Computed values

wurtzite AlN (P63mc), Li on Al's site next to a vacancy of N, charge 0, spin 1/2, about Cs symmetry, nucleus: Al with 3 N at 1.82 to 1.84 Å, 3.45 Å from the atom with the most spin
functional: HSE
remark: the isotropic part lacks core polarization
smallest-magnitude principal value of the ²⁷Al hyperfine tensor: 0.82 MHz
aluminum-27 A-tensor principal value ranked second by magnitude: 0.92 MHz
²⁷Al principal hyperfine constant A_ii (largest in magnitude): 24.4 MHz

α-Al2O3, Ca–Zr complex (Ca_Al–Zr_Al), charge +1, spin 1/2, about C1 symmetry, nucleus: Al with 6 O at 1.80 to 2.01 Å, 1.97 Å from the atom with the most spin
functional: HSE
remark: the isotropic part lacks core polarization
smallest-magnitude principal value of the ²⁷Al hyperfine tensor: -14.6 MHz
aluminum-27 A-tensor principal value ranked second by magnitude: -15.7 MHz
²⁷Al principal hyperfine constant A_ii (largest in magnitude): -16.8 MHz